Computed values

With PET-OMAD-S (machine-learned potential), we obtain for HfO2 (P42/nmc) (-2.4% biaxial strain in the (001) plane) a mean lattice thermal conductivity at 300 K of 6.314 W/(m K), a lattice thermal conductivity across the c axis at 300 K of 7.009 W/(m K), a lattice thermal conductivity along the c axis at 300 K of 4.924 W/(m K) and a mean lattice thermal conductivity at 300 K with a single isotope of each element of 6.323 W/(m K). Measurements on unstrained HfO2 (phase not stated) find a thermal conductivity of 1.7 W/(m K), a thermal conductivity of 1.1 W/(m K) (298 K) and a thermal conductivity of 1.67 W/(m K) (311 K).
Calculations on trigonal ordered Cd$_{0.5}$Hg$_{0.5}$S (P3m1) (SL with (m, n) = (1, 1)) with r2SCAN yield a mean lattice thermal conductivity at 300 K of 2.124 W/(m K), a lattice thermal conductivity across the c axis at 300 K of 2.400 W/(m K) and a mean lattice thermal conductivity at 300 K with a single isotope of each element of 2.150 W/(m K).
With r2SCAN, we obtain for orthorhombic ordered Mg$_{0.75}$Zn$_{0.25}$O (Pmm2) (+3% biaxial strain parallel to (001)) a mean lattice thermal conductivity at 300 K of 19.45 W/(m K) and a mean lattice thermal conductivity at 300 K with a single isotope of each element of 20.00 W/(m K).
Calculations on rhombohedral Hf$_{3}$N$_{4}$ (R-3m) with PET-MAD-S 1.6 (machine-learned potential) yield a mean lattice thermal conductivity at 300 K of 4.004 W/(m K), a lattice thermal conductivity across the c axis at 300 K of 4.343 W/(m K), a lattice thermal conductivity along the c axis at 300 K of 3.326 W/(m K) and a mean lattice thermal conductivity at 300 K with a single isotope of each element of 4.011 W/(m K).